According to r²SCAN, Zr2RuPdBi2 in I-42d has an electron density-of-states effective mass of 1.2 mₑ, a conduction-band effective DOS at 300 K of 3.3e+19 per cm³, an energy difference between the first and second conduction bands of 0.00 eV, an effective mass of a hole (m*h) of 0.59 mₑ, a hole DOS effective mass of 1.4 mₑ and a NV (300 K) of 4.1e+19 per cm³.
At the r²SCAN level, Na2Cu2ZrS4 in C2/m shows an electron density-of-states effective mass of 0.65 mₑ, a conduction-band effective DOS at 300 K of 1.3e+19 per cm³, an energy difference between the first and second conduction bands of 1.50 eV, an effective mass of a hole (m*h) of 0.83 mₑ, a hole DOS effective mass of 1.6 mₑ and a NV (300 K) of 5e+19 per cm³.
According to r²SCAN+U+rVV10, CsCaMnBr5 in C2/c has an electron density-of-states effective mass of 1.1 mₑ, a conduction-band effective DOS at 300 K of 3e+19 per cm³, an energy of the next same-spin conduction band above the lowest conduction band of 0.05 eV, an effective mass of a hole (m*h) of 6.8 mₑ, a hole DOS effective mass of 7.2 mₑ and a NV (300 K) of 4.8e+20 per cm³.
At the r²SCAN level, LiSr2InB4O10 in P21/c shows an electron density-of-states effective mass of 0.57 mₑ, a conduction-band effective DOS at 300 K of 1.1e+19 per cm³, an energy difference between the first and second conduction bands of 0.40 eV, an effective mass of a hole (m*h) of 19 mₑ, a hole DOS effective mass of 13 mₑ and a NV (300 K) of 1.2e+21 per cm³.